{"compound": "α-quartz BeF2", "space_group": "P3121", "system": "Li substituting for Be, 16.7% Li", "method": "DFT-r2SCAN", "total spin moment ms of the cell [μ_B]": 1, "largest atomic spin magnetic moment [μ_B]": 0.224}
{"compound": "Ga3Al2NP4", "space_group": "R3m", "system": "S substituting for P (site 3 of 4), 6.25% S", "method": "DFT-r2SCAN", "remark": "doubtful", "total spin moment ms of the cell [μ_B]": 0.355, "largest atomic spin magnetic moment [μ_B]": 0.028}
{"compound": "Ca₂SiCO₆", "space_group": "R32", "system": "Na_Ca, 12.5% Na", "method": "DFT-PBE", "total spin moment ms of the cell [μ_B]": 0.998, "largest atomic spin magnetic moment [μ_B]": 0.098}
{"compound": "wurtzite AlAs", "space_group": "P63mc", "system": "Sn substituting for Al, 1 in 24", "method": "DFT-PBEsol", "remark": "doubtful", "total spin moment ms of the cell [μ_B]": 0.214, "largest atomic spin magnetic moment [μ_B]": 0.023}
{"compound": "calcite calcium carbonate", "system": "Cu_Ca, 25% Cu", "method": "DFT-r2SCAN", "total spin moment ms of the cell [μ_B]": 1, "largest atomic spin magnetic moment [μ_B]": 0.696}
{"compound": "Ga4AsP3", "space_group": "P-43m", "system": "neutral As vacancy, 32-atom cell", "method": "DFT-PBE", "remark": "doubtful", "total spin moment ms of the cell [μ_B]": 0.329, "largest atomic spin magnetic moment [μ_B]": 0.025}
{"compound": "AlGaN2", "space_group": "Cm", "system": "neutral H interstitial, under -1% of biaxial strain in the (11-20) plane, 32-atom cell", "method": "DFT-PBEsol", "total spin moment ms of the cell [μ_B]": 0.969, "largest atomic spin magnetic moment [μ_B]": 0.083}
{"compound": "rubidium tetrafluoromanganate(II)", "space_group": "Fmmm", "system": "Au_Mn, 1 in 4", "method": "WC", "total spin moment ms of the cell [μ_B]": 4, "largest atomic spin magnetic moment [μ_B]": 4.380}
{"compound": "Cd2SeTe", "space_group": "P3m1", "system": "Bi substituting for Te, 1 in 9", "method": "DFT (LDA)", "remark": "doubtful", "total spin moment ms of the cell [μ_B]": 0.026, "largest atomic spin magnetic moment [μ_B]": 0.004}
{"compound": "zircon-type lutetium phosphate", "system": "Sr_Lu, 1 in 6", "method": "DFT-PBEsol", "remark": "doubtful: the moment doesn't fit the electron count, so bands are partly filled on this k-mesh", "total spin moment ms of the cell [μ_B]": 0.552, "largest atomic spin magnetic moment [μ_B]": 0.050}
{"compound": "sodium manganese dioxide", "space_group": "P1̄", "system": "V_Mn⁰, 32-atom cell", "method": "PBEsol+U", "total spin moment ms of the cell [μ_B]": 5, "largest atomic spin magnetic moment [μ_B]": 3.759}
{"compound": "Mg₂TiSiO₆", "space_group": "R3", "system": "Mg_Ti⁰, 40-atom cell", "method": "DFT-PBE", "total spin moment ms of the cell [μ_B]": 1.999, "largest atomic spin magnetic moment [μ_B]": 0.206}
{"compound": "antiperovskite Na₃OCl", "system": "Pb_Na, 1 in 24", "method": "DFT-PBEsol", "total spin moment ms of the cell [μ_B]": 0.999, "largest atomic spin magnetic moment [μ_B]": 0.256}
{"compound": "CrVO₃", "space_group": "R32", "system": "Ni_Cr, 1 in 8", "method": "DFT-PBE", "remark": "doubtful: the moment doesn't fit the electron count, so bands are partly filled on this k-mesh", "total spin moment ms of the cell [μ_B]": 1.137, "largest atomic spin magnetic moment [μ_B]": 2.183}
{"compound": "lutetium oxyiodide", "space_group": "P4/nmm", "system": "Te_I, 1 in 8", "method": "PBE+D3(BJ)", "remark": "doubtful", "total spin moment ms of the cell [μ_B]": 0.332, "largest atomic spin magnetic moment [μ_B]": 0.119}
{"compound": "ScGa₂Al₃N₆", "space_group": "Cm", "system": "V_N⁰ (site 3 of 6), 36-atom cell", "method": "DFT (LDA)", "remark": "doubtful: the moment doesn't fit the electron count, so bands are partly filled on this k-mesh", "total spin moment ms of the cell [μ_B]": 0.571, "largest atomic spin magnetic moment [μ_B]": 0.104}
{"compound": "ZnCr₂Se₄", "space_group": "Fd3̄m", "system": "V_Zn⁰, 28-atom cell", "method": "DFT-PBE", "total spin moment ms of the cell [μ_B]": 22, "largest atomic spin magnetic moment [μ_B]": 2.925}
{"compound": "MgZn₅S₄Te₂", "space_group": "P3m1", "system": "N_S (site 1 of 4), 25% N", "method": "DFT-PBEsol", "remark": "doubtful: the moment doesn't fit the electron count, so bands are partly filled on this k-mesh", "total spin moment ms of the cell [μ_B]": 0.642, "largest atomic spin magnetic moment [μ_B]": 0.214}
{"compound": "HfNBr", "space_group": "Pmmn", "system": "neutral N-on-Br antisite, 24-atom cell", "method": "DFT (LDA)", "total spin moment ms of the cell [μ_B]": 1.977, "largest atomic spin magnetic moment [μ_B]": 1.240}
{"compound": "spinel zinc indate", "space_group": "Fd3̄m", "system": "V_Zn⁰, 28-atom cell", "method": "DFT-r2SCAN", "total spin moment ms of the cell [μ_B]": 1.988, "largest atomic spin magnetic moment [μ_B]": 0.430}
{"compound": "Ga₅AlN₆", "space_group": "Cm", "system": "V_Ga⁰ (site 4 of 5), 36-atom cell", "method": "DFT-PBE", "total spin moment ms of the cell [μ_B]": 3, "largest atomic spin magnetic moment [μ_B]": 0.654}
{"compound": "Al₄P₃As", "space_group": "P4̄m2", "system": "V_P⁰ (site 2 of 2), under +1.5% of biaxial strain in the (001) plane, 32-atom cell", "method": "DFT-r2SCAN", "remark": "doubtful", "total spin moment ms of the cell [μ_B]": 0.999}
{"compound": "SrSi₆N₈", "space_group": "Imm2", "system": "Ge_N (site 3 of 3), 1 in 16", "method": "DFT-PBEsol", "remark": "doubtful", "total spin moment ms of the cell [μ_B]": 0.499, "largest atomic spin magnetic moment [μ_B]": 0.101}
{"compound": "In₃GaSe₂S₂", "space_group": "P3m1", "system": "Zn_Ga, under -3% of biaxial strain in the (0001) plane, 1 in 4", "method": "PBE+D3", "remark": "doubtful", "total spin moment ms of the cell [μ_B]": 0.000, "largest atomic spin magnetic moment [μ_B]": 0.000}